At the r2SCAN meta-GGA level, La2IrPt4Ga3 in P-4m2 shows an Ir-site Vzz of -5.63 ×10²¹ V/m² and an Ir quadrupolar asymmetry parameter ηQ of 0.00.